First-principles data

hexagonal La2O3 (P-3m1), Ge on La's site next to Ge on La's site, charge -1, spin 1/2, about C1 symmetry, nucleus: La with 7 O at 2.33 to 2.88 Å, 3.81 Å from the atom with the most spin / r²SCAN on HSE06 geometries (remark: this charge is never the stable one; the isotropic part lacks core polarization) / isotropic part of the ¹³⁹La hyperfine tensor 49.9 MHz / ¹³⁹La dipolar hyperfine term A_dip (A∥ = A_iso + 2A_dip) 2.96 MHz
HfZrO4 (Pc), La on Hf's site next to La on Zr's site, polar orthorhombic phase, Hf and Zr in alternate (001) planes, charge -1, spin 1/2, about C1 symmetry, nucleus: La with 8 O at 2.21 to 3.02 Å, part of the defect, 4.71 Å from the atom with the most spin / r²SCAN on HSE06 geometries (remark: this charge is never the stable one; the defect's images may have set the spin's place; the isotropic part lacks core polarization) / isotropic part of the ¹³⁹La hyperfine tensor 37.6 MHz / ¹³⁹La dipolar hyperfine term A_dip (A∥ = A_iso + 2A_dip) 17.3 MHz